- YWO4Br in P-1: hybrid DFT (HSE06) theoretical smallest direct gap 4.00 eV, theoretical SOC-corrected band gap 3.71 eV, theoretical Eg^dir (with SOC) 3.95 eV